Calculated properties

## ZnSiSb2 [P3m1], +3.6% uniaxial strain along [0001]
SCAN results
density of states within about 0.2 eV of the Fermi energy: 0.294 states/eV per atom

## indium metal [No. 221]
PBEsol+D3(BJ) results
density of states within about 0.2 eV of the Fermi energy: 0.497 states/eV per atom
average band velocity magnitude at E_F: 13.91 10⁵ m/s
elastic tensor component C11: 119.9 GPa
elastic tensor component C12: 13.47 GPa
elastic tensor component C44: -6.99 GPa